{"formula": "the aqueous cleavage of the Ti-N bond of TiF3-NHTi(OH)3 (a cluster model of the oxidised surface of a nitride of Ti) by OH⁻", "case": "3 further explicit waters, etchant at 1 mol/L, hydrolysis", "xc": "ωB97M-V/C-PCM//B3LYP-D4", "remark": "this method missed its lab check; no saddle was found, so a constrained structure stands in for it; includes the metal's uptake of water; the metal may hold too few waters; forms with a further bridge, which can be much lower, were left out", "G(TS) − ΣG(isolated reactants) for Ti–N bond cleavage at 25 °C [kJ/mol]": -131.7}
{"formula": "the aqueous oxidation of the Ge-H bond of GeH(GeH3)2-H (a cluster model of germanium) by Cl2", "case": "3 further explicit waters, etchant at 1 mol/L, one-step oxidation", "xc": "PBE0-D3(BJ)/SMD//B3LYP-D4", "remark": "this method missed its lab check; no saddle was found, so a constrained structure stands in for it", "Gibbs energy of the transition state relative to the separated reactants (Ge-Cl forms, H-O forms, Ge-H breaks, Cl-Cl breaks and H transfer, 25 °C) [kJ/mol]": 24.2}